Computed values

Crystal, Space group, Functional, Result
CHfNb, R3m, PBEsol, "resistivity times mean free path, ρλ (mean over directions) 10.71 10⁻¹⁶ Ω m²; resistivity times mean free path, ρλ (in the basal plane) 12.25 10⁻¹⁶ Ω m²; resistivity times mean free path, ρλ (along c) 8.564 10⁻¹⁶ Ω m²; Poisson's ratio (Hill average) 0.373; longitudinal speed of sound in a polycrystal 4.869 km/s; transverse speed of sound in a polycrystal 2.192 km/s"
Mo4TaTiW2, R-3m, PBEsol, resistivity at 300 K 5.0 μΩ cm